r²SCAN run on hafnium zirconium arsenide Hf2ZrAs [Cmcm] finished: shear elastic modulus = 64 GPa, Young's modulus = 166 GPa
r²SCAN run on strontium nickel phosphide SrNi4P3 [P4/mmm] finished: shear elastic modulus = 43 GPa, Young's modulus = 114 GPa
r2SCAN+rVV10 run on MgHg2Se3 [Imm2] finished: shear elastic modulus = 14 GPa, Young's modulus = 38 GPa
r2SCAN+rVV10 run on cadmium manganese indium telluride Cd4MnIn2Te8 [I-4m2] finished: shear elastic modulus = 14 GPa, Young's modulus = 37 GPa
r²SCAN run on intermetallic KPd2 [Fd-3m] finished: shear elastic modulus = 34 GPa, Young's modulus = 89 GPa
r²SCAN run on zirconium iron phosphide Zr26FeP27 [Fm-3m] finished: shear elastic modulus = 81 GPa, Young's modulus = 203 GPa
r2SCAN+rVV10 run on β-P4S5 finished: shear elastic modulus = 9 GPa, Young's modulus = 22 GPa
r2SCAN+rVV10 run on LaInO [P4/nmm] finished: shear elastic modulus = 16 GPa, Young's modulus = 44 GPa